r²SCAN run on LiPtIn2 (space group Fm-3m) finished: lattice constant a = 6.543 Å
LDA run on GaN constrained to the flat-layered hexagonal structure and containing 6.25% Ca on a cation basis plus compensating V_N on 2.08% of the N sublattice, fully relaxed Ga45Ca3N47 supercell, one special quasi-random structure (remark: not checked against measurements) finished: lattice constant a = 3.333 Å, lattice constant c = 4.593 Å
PBEsol run on calcium-doped Hf0.5Zr0.5O2 in the polar Pca2_1 phase, Ca on 3.12% of cation sites with compensating V_O on 1.56% of O sites, film orientation (001), +2% biaxial strain, Zr16Hf15CaO63 simulation cell, one quasi-random structure (remark: not checked against measurements) finished: lattice constant a = 5.350 Å, lattice constant b = 5.140 Å, lattice constant c = 5.015 Å
r²SCAN run on polar orthorhombic (Pca21) HfO2 with Y on 6.25% of the cation sites, Ti on 3.12% of the cation sites and compensating vacancies on 1.56% of the O sites, stress-free, one quasi-random Hf29Y2TiO63 cell (remark: not checked against measurements) finished: lattice constant a = 5.246 Å, lattice constant b = 5.052 Å, lattice constant c = 5.084 Å